DFT results

[HSE06 hybrid DFT] ordered LaSe₁.₇₅S₀.₂₅ [P1]: calculated band-gap energy = 0.58 eV
[DD-r2SCANH with spin-orbit coupling] MgGa₂GeN₄ [Pmn2₁]: calculated band-gap energy = 4.23 eV
[r2SCAN+rVV10] Cs2BeTe2 [Ibam]: calculated band-gap energy = 2.78 eV
[r2SCAN meta-GGA] Mg₃Hf₅C [P6₃/mcm], no spin: calculated band-gap energy = 0.00 eV
[HSE06 hybrid DFT] Cs3CuS2 [R-3c]: calculated band-gap energy = 2.95 eV
[HSE06 hybrid DFT] alpha-Y₂Si₂O₇ [P1̄]: calculated band-gap energy = 6.54 eV
[evGW0] BaBe₂N₂ [I4/mcm]: calculated band-gap energy = 2.90 eV
[r2SCAN meta-GGA] Zr2Au3Al4 [Cmce]: calculated band-gap energy = 0.00 eV
[HSE06 hybrid DFT] PtGe₆₄ [R3̄m]: calculated band-gap energy = 0.35 eV
[TASK] SrGaAlSe₄ [P4/nbm]: calculated band-gap energy = 2.93 eV
[HSE06 hybrid DFT] Al2GeSe [I-42d]: calculated band-gap energy = 1.79 eV
[r2SCAN meta-GGA] BaMg₆Si₂ [P4/mmm]: calculated band-gap energy = 0.00 eV
[r2SCAN meta-GGA] SrPd₂Ga₅ [Immm]: calculated band-gap energy = 0.00 eV
[evGW0] Rb2TeCl4 [I4/mmm]: calculated band-gap energy = 4.87 eV
[HSE06 hybrid DFT] Zn16TcSi15O48 [P1]: calculated band-gap energy = 3.13 eV
[DD-r2SCANH with spin-orbit coupling] ZrMo2O8 [C2/m]: calculated band-gap energy = 5.21 eV
[HSE06 hybrid DFT] AgZn₂AlTe₄ [I4̄2m]: calculated band-gap energy = 2.08 eV
[HSE06 hybrid DFT] BaTm2O4 [Pnma] (remark: 4f levels left out): calculated band-gap energy = 4.81 eV
[HSE06 with spin-orbit coupling] CdGa4Sb4S [R3m]: calculated band-gap energy = 0.52 eV
[DD-r2SCANH with spin-orbit coupling] Y₂GeO₅ [C2/c]: calculated band-gap energy = 7.24 eV
[HSE06 hybrid DFT] Al₈GeO₁₄ [Pmc2₁]: calculated band-gap energy = 3.87 eV
[HSE06 hybrid DFT] CsAgTeS₃ [P2₁3]: calculated band-gap energy = 3.13 eV [lab value: CsAgTeS3 (β-KAgTeS3 type): band gap = 2.4 eV]
[r2SCANh] CaGeN₂ [P2₁2₁2₁]: calculated band-gap energy = 4.20 eV
[DD-r2SCANH with spin-orbit coupling] Y₂Ti₃O₉ [Pnma]: calculated band-gap energy = 4.26 eV
[HSE06+D3] orthorhombic ZnSiN₂ [Pna2₁]: calculated band-gap energy = 5.03 eV
[evGW0] Ba₂Y₂O₅ [C2/m]: calculated band-gap energy = 5.05 eV
[HSE06 hybrid DFT] CaSnTeO₆ [P312]: calculated band-gap energy = 4.62 eV
[r2SCAN meta-GGA] Au2Bi3 [P63/mmc]: calculated band-gap energy = 0.00 eV
[G0W0 with spin-orbit coupling] In₅As₃S₃ [Pmm2]: calculated band-gap energy = 1.14 eV
[HSE06 hybrid DFT] Ca₂Si₂AsP₃ [C2]: calculated band-gap energy = 1.95 eV
[r2SCAN meta-GGA] CaIrAl₄Si₂ [P4/mmm]: calculated band-gap energy = 0.00 eV
[HSEsol] Cu₇MgIn₈Te₁₆ [I4̄]: calculated band-gap energy = 0.00 eV